MoW5Ir4Ni2 (space group Cm), +2.4% biaxial strain in the (001) plane, other dimensions held
functional: r²SCAN
remark: doubtful
energy relative to the unstrained cell: 33.11 meV/atom

MnGa2Al6 (space group P-62m), +2% uniaxial strain along [0001], other dimensions held
functional: MACE-MPA-0 (machine-learned potential)
energy relative to the unstrained cell: 1.544 meV/atom
uniaxial stress, positive in tension: 1.566 GPa

Co2Zr8N (space group C2/m, monoclinic), +2.4% [010] uniaxial strain, lateral dimensions fixed
functional: SevenNet-0 (machine-learned potential)
energy relative to the unstrained cell: 4.858 meV/atom
uniaxial stress, positive in tension: 3.312 GPa

Ta4TiHf3Si4 (space group Amm2, orthorhombic), ε_[010] = -1%, uniaxial
functional: PET-OMat-S (machine-learned potential)
energy relative to the unstrained cell: 1.769 meV/atom
uniaxial stress, positive in tension: -3.270 GPa

ε-Co3N, under biaxial strain of +0.8% in the (10-10) plane
functional: SevenNet-l3i5 (machine-learned potential)
energy relative to the unstrained cell: 0.659 meV/atom
mean in-plane stress, positive in tension: 1.356 GPa

IrCo3Ag4Te8 (space group R-3m, rhombohedral), -3% biaxial strain in (0001), no Poisson relaxation
functional: MACE-MPA-0 (machine-learned potential)
energy relative to the unstrained cell: 17.83 meV/atom
mean in-plane stress, positive in tension: -3.942 GPa

TiO2(B) (space group C2/m, monoclinic), +2.25% shear, axes [001] and [010]
functional: GFN1-xTB (tight binding)
energy relative to the unstrained cell: 1.175 meV/atom
shear stress: 1.588 GPa

antiperovskite InTi3N, under biaxial strain of +1% in the (001) plane
functional: GGA-PBEsol
energy relative to the unstrained cell: 0.283 meV/atom
mean in-plane stress, positive in tension: 1.022 GPa

B2 RuHf (space group Pm-3m, cubic), ε_[111] = -1.5%, uniaxial
functional: PET-MAD-S 1.6 (machine-learned potential)
energy relative to the unstrained cell: 2.322 meV/atom
uniaxial stress, positive in tension: -2.862 GPa

MgAl10O16 (space group R3m), +0.8% uniaxial strain along [1-100]
functional: PET-OMAD-S (machine-learned potential)
energy relative to the unstrained cell: 0.548 meV/atom
uniaxial stress, positive in tension: 2.420 GPa

Zr2PbP (space group P63/mmc), -0.5% biaxial strain in the (10-10) plane
functional: r²SCAN
energy relative to the unstrained cell: 0.236 meV/atom
mean in-plane stress, positive in tension: -0.418 GPa

A15 V3Si (space group Pm-3n, cubic), ε_[111] = -1.5%, uniaxial
functional: PET-OMAD-S (machine-learned potential)
energy relative to the unstrained cell: 1.866 meV/atom
uniaxial stress, positive in tension: -3.265 GPa

PtTiGe (space group P4/nmm, tetragonal), under biaxial strain of +1.5% in the (001) plane
functional: PET-OMAD-S (machine-learned potential)
energy relative to the unstrained cell: 4.173 meV/atom
mean in-plane stress, positive in tension: 2.595 GPa

LaCsSTe (space group R3m, rhombohedral), -3.6% biaxial strain in (0001), no Poisson relaxation
functional: GGA-PBEsol
energy relative to the unstrained cell: 25.74 meV/atom
mean in-plane stress, positive in tension: -3.235 GPa

ZrW2NbC4 (space group C2/m), +1.6% biaxial strain in the (001) plane
functional: PET-OMat-S (machine-learned potential)
energy relative to the unstrained cell: 10.14 meV/atom
mean in-plane stress, positive in tension: 8.892 GPa

Co3Ti3Ge2Si (space group P-62m, hexagonal), ε_[11-20] = -3%, uniaxial
functional: PET-OMat-S (machine-learned potential)
energy relative to the unstrained cell: 7.901 meV/atom
uniaxial stress, positive in tension: -6.298 GPa

Ag2BaSiSe2Te2 (space group Fmm2, orthorhombic), ε_[001] = +1%, uniaxial
functional: SOGGA
energy relative to the unstrained cell: 0.178 meV/atom
uniaxial stress, positive in tension: 0.240 GPa

Ni3CoSi4 (space group Pmc21, orthorhombic), -4.5% biaxial strain in (001), no Poisson relaxation
functional: GFN1-xTB (tight binding)
remark: doubtful: it relaxed to a cell whose proportions differ from the given one's by over 8%
energy relative to the unstrained cell: 40.79 meV/atom
mean in-plane stress, positive in tension: -12.29 GPa

Co4MoNb5 (space group P4/mmm, tetragonal), under biaxial strain of -1% in the (001) plane
functional: PET-OMat-S (machine-learned potential)
remark: doubtful: it relaxed to a cell whose proportions differ from the given one's by over 8%
energy relative to the unstrained cell: 1.989 meV/atom
mean in-plane stress, positive in tension: -2.104 GPa

Zn7CaO12 (space group Im-3, cubic), under biaxial strain of +3% in the (001) plane
functional: SevenNet-0 (machine-learned potential)
energy relative to the unstrained cell: 4.529 meV/atom
mean in-plane stress, positive in tension: 2.292 GPa

Zn3Hg2S5 (space group R3m, rhombohedral), -3% [1-100] uniaxial strain, lateral dimensions fixed
functional: Stillinger-Weber (force field)
energy relative to the unstrained cell: 7.707 meV/atom
uniaxial stress, positive in tension: -3.565 GPa

Cu2Al2Rh (space group P4/m, tetragonal), under biaxial strain of -1% in the (001) plane
functional: PET-MAD-S 1.6 (machine-learned potential)
remark: doubtful: it relaxed to a cell whose proportions differ from the given one's by over 8%
energy relative to the unstrained cell: 0.870 meV/atom
mean in-plane stress, positive in tension: -1.040 GPa

MnTiO4 (space group P21/c, monoclinic), under biaxial strain of -2% in the (001) plane
functional: SevenNet-0 (machine-learned potential)
energy relative to the unstrained cell: 7.307 meV/atom
mean in-plane stress, positive in tension: -5.876 GPa

Fe2Si (space group P-3m1, trigonal), +1% biaxial strain in (0001), no Poisson relaxation
functional: MACE-MPA-0 (machine-learned potential)
energy relative to the unstrained cell: 3.512 meV/atom
mean in-plane stress, positive in tension: 4.966 GPa

VTiN2 (space group R-3m, rhombohedral), under biaxial strain of -1.5% in the (0001) plane
functional: PET-OMat-S (machine-learned potential)
energy relative to the unstrained cell: 6.259 meV/atom
mean in-plane stress, positive in tension: -7.252 GPa

inverse perovskite SnCa3O, ε_[111] = +1.5%, uniaxial
functional: r2SCAN-L
energy relative to the unstrained cell: 1.715 meV/atom
uniaxial stress, positive in tension: 1.870 GPa

NbGe2 (space group I4/mmm, tetragonal), +1.5% biaxial strain in (001), no Poisson relaxation
functional: MACE-MPA-0 (machine-learned potential)
energy relative to the unstrained cell: 7.845 meV/atom
mean in-plane stress, positive in tension: 5.003 GPa

NiAs-type AlAs, ε_[0001] = +1%, uniaxial
functional: GFN1-xTB (tight binding)
remark: doubtful: it relaxed to a cell whose proportions differ from the given one's by over 8%
energy relative to the unstrained cell: 0.990 meV/atom
uniaxial stress, positive in tension: 1.301 GPa

InAlGa4Sc2O12 (space group C2, monoclinic), ε_[100] = +2%, uniaxial
functional: PET-OMat-S (machine-learned potential)
energy relative to the unstrained cell: 2.312 meV/atom
uniaxial stress, positive in tension: 3.226 GPa

Cu2Y3GdO8 (space group Amm2, orthorhombic), ε_[010] = -2%, uniaxial
functional: CHGNet 0.3.0 (machine-learned potential)
energy relative to the unstrained cell: 4.174 meV/atom
uniaxial stress, positive in tension: -5.190 GPa

PdPt5S12 (space group C2/m, monoclinic), ε_[100] = +0.8%, uniaxial
functional: r2SCAN+D3(BJ)
energy relative to the unstrained cell: 0.584 meV/atom
uniaxial stress, positive in tension: 1.262 GPa

Sn3Pd7 (space group C2/m, monoclinic), under biaxial strain of +2% in the (001) plane
functional: PET-OMat-S (machine-learned potential)
energy relative to the unstrained cell: 6.289 meV/atom
mean in-plane stress, positive in tension: 2.952 GPa